Calculated properties

| Formula | Space group | System | Theory | Remark | Result |
|---|---|---|---|---|---|
| Mn/Al(111) (single adatom, B step, triangular microfacet) | - | - | r2SCAN+rVV10 | the adatom is metastable, as it's lower once it enters or rearranges the surface | ΔE(terrace → step foot) -0.946 eV |
| SiO₂(0001) (α-quartz, 9.7 geminal SiOH/nm²) | - | ordered monolayer of the aminosilane C15H36N2Si (O-H* + R-SiMe2(NMe2) → O-SiMe2R* + HNMe2, R = 11-aminoundecyl) | BEEF-vdW on rev-vdW-DF2 geometries | this kind of calculation missed its lab check | surface density that minimises the energy per adsorbed molecule (1.95, 2.44 and 3.25 compared) 1.95 molecules/nm² |
| aqueous cleavage of the Si-O bond of Si-OH at a corner of the cube Si8O12, whose other corners bear H (a cluster model of SiO2) by water (helped by H3PO4) | - | 3 additional explicit water molecules, 1 M etchant, associative mechanism | ωB97M-V/SMD//B3LYP-D4 | this method missed its lab check; the change with temperature is unreliable | Gibbs energy of activation at 80 °C taken as the largest increase from the reactants or any preceding minimum 98.6 kJ mol⁻¹; lg(k/s⁻¹) per bond from Eyring theory at 80 °C and c(etchant) = 1 mol/L -1.7; Gibbs energy of activation at 160 °C taken as the largest increase from the reactants or any preceding minimum 117.3 kJ mol⁻¹; lg(k/s⁻¹) per bond from Eyring theory at 160 °C and c(etchant) = 1 mol/L -1.2 |
| reaction HI* → H* + I* on Si-terminated MnP-type RhSi(011) (axes b < a < c) precovered with 8.8 I per nm² | - | slab cell with a surface area of 1.58 nm² | harmonic transition-state theory on RPBE//rev-vdW-DF2 | the barrier may be too high, as the path starts above the reactants' lowest state; the barrier may be too low, as DFT didn't follow the whole path; the reactant is unbound in this method, so this means little | base-10 logarithm of the forward reaction rate constant in s⁻¹ at 200 °C -3.3; base-10 logarithm of the forward reaction rate constant in s⁻¹ at 300 °C -0.7; base-10 logarithm of the forward reaction rate constant in s⁻¹ at 400 °C 1.2 |
| dangling bond on twofold Si-coordinated N with F added near the Si₃N₄/Si(001) interface | - | a-Si₃N₄ side of interface 2, d = 1.4 Å | HSE | one site in one model; shallow levels aren't counted; a lower structure may be missing | stable charge state throughout the Si band gap 0.00 e |
| 4H-SiC | P6₃mc | complex formed by Ge incorporated on the Si sublattice and Al incorporated on the Si sublattice, 4H polytype, charge 0, spin 1/2, on the hexagonal site of Si and the hexagonal site of Si, about C1 symmetry, nucleus: Ge with 4 C at 1.95 to 1.98 Å, part of the defect, 4.84 Å from the atom with the most spin | r2SCAN on HSE06 geometries | probably depends on the cell's size | nuclear quadrupole coupling constant C_Q of ⁷³Ge -11.8 MHz; net unpaired spin inside the atomic Voronoi polyhedron 0.006 electrons |
| ZB GaAs | - | complex formed by a H interstitial and Sn incorporated on the Ga sublattice, charge +1, spin 1/2, about C3v symmetry, nucleus: Ga with 4 As at 2.45 to 2.47 Å, 4.09 Å from the atom with the most spin, mean of 3 alike | PBEsol on HSE06 geometries | this charge is never the stable one; the isotropic part lacks core polarization | A_iso(⁶⁹Ga) 19.5 MHz; b(⁶⁹Ga) (axial hf term, A∥ = a + 2b) 5.41 MHz |
| RuOF₄ + HBr → Ru(OH)BrF₄ (addition, gas phase) | - | - | PBE0-D3(BJ)//ωB97X-D3(BJ) | not checked against measurements; spin-contaminated; a far lower saddle may exist | enthalpy of the singlet transition state relative to the separated reactants at 298 K 112.5 kJ mol⁻¹ |
| α-Al₂O₃ | - | complex formed by Zr incorporated on the Al sublattice and Hf incorporated on the Al sublattice, lowest-energy configuration for each charge state | DD-r2SCAN | not checked against measurements | V_rel (q = +1, E_F = VBM) 21.7 Å3; relaxation volume at charge +1, Fermi level at the bottom of the conduction band 29.8 Å3 |
| gaseous Ge(GeH3)Cl3 | - | name: trichloro(germyl)germane | binary-encounter-Bethe (BEB) theory on Hartree-Fock orbitals with an ωB97M-V threshold | this method missed its lab check | peak total electron-impact ionisation cross-section 16.1 Å² |
| β-Si3N4(0001) with 6.0 OH and 6.0 NH per nm² | - | N atom (in C11H24HfN3; bonded to H, 2 C and Hf) of reacted HfCp(NMe2)3 (turned into C11H24HfN3 (with H from the slab, on O)), coverage 0.67 per nm² | HSE06 ΔSCF on r2SCAN+rVV10 geometries | its lab check passed, but had no case like this; the surface is metastable, as it has a lower form; other products may be lower | BE(N 1s) relative to E_vac of the surface prior to adsorption (single-line experimental calibration) 405.43 eV; N 1s BE shift from the substrate signal 2.53 eV |
| m-HfO₂ | - | complex formed by a Cu interstitial and Sn incorporated on the Hf sublattice, charge +2, spin 1/2, about C1 symmetry, nucleus: O with 1 Cu at 1.91 Å and 3 Hf at 2.15 to 2.21 Å, 1.91 Å from the atom with the most spin | PBEsol on HSE06 geometries | - | ¹⁷O hyperfine coupling (A_xx + A_yy + A_zz)/3 -33.9 MHz; ¹⁷O dipolar hyperfine coupling T (A∥ = a_iso + 2T) -18.9 MHz; quadrupolar coupling constant χ of oxygen-17 -3.66 MHz; net unpaired spin inside the atomic Voronoi polyhedron 0.113 electrons |
| amorphous oxide of In and Zn in the atomic ratio 1:5 | - | O atom (bonded to 2 In and 2 Zn; 2.85 Å from the defect) at an O vacancy holding one H (charge +1; as H on metal; the missing O was bonded to 4 Zn; nearest metals Zn at 1.9 Å, Zn at 2.0 Å, Zn at 2.0 Å, Zn at 2.6 Å and In at 3.0 Å) | r²SCAN | not checked against measurements; a learned potential made the glass; without the cell's charged background, about 0.2 eV higher per unit of positive charge; with the core hole its sign may differ | initial-state contribution to the O 1s binding energy shift from the average over O atoms in the defect-free film 0.83 eV; O 1s binding energy shift without final-state effects, relative to the same atom in the absence of the defect 0.26 eV |
| initially clean Si(100)-p(2×2) buckled-dimer surface with Cl at a coverage of 13.5 × 10¹⁴ cm⁻² | - | one impact of a neutral 25 eV Ar atom, normal incidence, impact line 1.76 Å from a Cl atom 2.7 Å below the top and 1.50 Å from a Si atom 7.7 Å below the top, slab at 0 K, at peak force on the projectile | r2SCAN molecular dynamics | one trajectory, not a mean | force experienced by the projectile 11.8 eV/Å; internuclear distance between the projectile and the closest Si atom 1.91 Å; depth of the impinging particle referenced to the topmost atom of the host (positive downwards) 6.61 Å; projectile kinetic energy 4.85 eV |
| a free-standing (111) film of 6 cation layers cut from polar orthorhombic (Pca21) Hf0.5Zr0.5O2 | - | polar axis c, Hf and Zr in alternate planes, 1×2 cell, with 2 × (OH⁻ added on the positive face and H⁺ added on the negative face), doped with 2 La for Hf and 1 O vacancy per 91 Å² cell, dopants in the middle layers | PBEsol on r2SCAN+rVV10 geometries | not checked against measurements | La solution energy with hexagonal La₂O₃ as reactant and monoclinic HfO₂ as product 0.657 eV per La |
| H-decorated V_O near the interface between the (001) face of monoclinic HfO₂ and amorphous SiO₂ | - | 0.7 Å inside the m-HfO₂ layer, measured from interface 1 | r²SCAN | one site in one model; not checked against measurements | energy required to remove the H atom to a free neutral atom at fixed defect charge +1 3.77 eV |
| WSe₂ (2H polytype, P63/mmc) containing 6.7×10²⁰ Ti atoms per cm³ on 4.17% of its W lattice sites | - | layered bulk, periodic dopants (q = 0), undoped r2SCAN+rVV10 cell, w/o SOC | LAK on r2SCAN+rVV10 geometries | not checked against measurements; its carriers are neither clearly free nor bound | shift upon doping of the lowest component of the split minority-spin CBM 0.025 eV; spectral weight of the lowest component of the split conduction band minimum in the minority-spin channel 43 %; doping-induced shift of the second-lowest level of the split conduction band edge (minority spin) 0.080 eV; minority-spin spectral weight of the second-lowest level of the split conduction band edge 27 %; third-lowest conduction band edge sublevel shift on doping (minority spin) 0.137 eV; spectral weight of the third-lowest level into which the conduction band edge splits, minority spin 26 % |
| HfZrO₄ | Pc | complex formed by Ti incorporated on the Hf sublattice and Al incorporated on the Zr sublattice, spin-1/2 center of approximate C1 symmetry in the -2 charge state, polar o-phase, Hf and Zr ordered on alternate (001) planes | HSE | - | integrated spin density summed over all Al sites 0.00 electrons; integrated spin density summed over all Hf sites 0.01 electrons; integrated spin density summed over all O sites 0.08 electrons; integrated spin density summed over all Ti sites 0.90 electrons; integrated spin density summed over all Zr sites 0.01 electrons |
| elementary step PtI₂* + * → PtI* + I* on Pt(111) | - | - | optB88-vdW//rev-vdW-DF2 | this method puts whole depositions too far uphill | reaction energy with each species adsorbed separately 0.06 eV |
| clean NiAl(110) surface | - | ordered monolayer of the thiol C10H5F17S (R-SH → RS* + ½ H2, R = 1H,1H,2H,2H-perfluorodecyl), 3.46 molecules/nm², 2 per cell | optB88-vdW on rev-vdW-DF2 geometries | not checked against measurements; noisy by about 0.05 eV | work function of the unfunctionalized surface 4.90 eV |
| NbB₂ | P6/mmm | Si diffusing interstitially | r²SCAN | - | QTAIM (Bader) net atomic charge of Si at the saddle point 1.37 e; Si magnetic moment at the saddle point 0 μB; relaxation volume at the saddle point 21.0 Å3; shortest Si-B interatomic distance at the saddle point 1.89 Å; shortest Si-Nb interatomic distance at the saddle point 2.18 Å |
| otherwise H-covered Ge(001)-2×1 | - | reaction SiCl4(g) → SiCl3* + Cl* (dissociative adsorption) at the two atoms of one dimer (bare Ge and bare Ge), 2.56 nm² cell | RPBE//r2SCAN+rVV10 | r2SCAN+rVV10 missed its lab check on barriers | reverse barrier (largest rise from a minimum to a saddle) 1.58 eV |
| antiferroelectric PbZrO₃ | - | Ag incorporated on the Zr sublattice | G0W0 from r2SCAN + r2SCAN relaxation energies | less sure for a partly filled d or f shell; the carriers may be the host's own; a charge may not be stable; the host's gap is unsure; not converged with the cell's size; not checked against measurements | donor level (1+/0) above E_v 0.43 eV |
| amorphous oxide of In and Zn in the atomic ratio 5:1 | - | In atom (bonded to 6 O; 2.61 Å from the defect) at interstitial H (charge -1; as a hydroxyl; nearest metals In at 2.5 Å, In at 2.6 Å, In at 2.6 Å, In at 2.8 Å and In at 2.9 Å) | r²SCAN | not checked against measurements; a learned potential made the glass; it may ionize in a larger cell; metals trap two of the electrons, and in HSE06 such forms are almost never as stable as charge +1; without the cell's charged background, about 0.2 eV higher per unit of positive charge; with the core hole its sign may differ | initial-state contribution to the In 1s binding energy shift from the average over In atoms in the defect-free film -0.49 eV; In 1s binding energy shift without final-state effects, relative to the same atom in the absence of the defect 0.15 eV |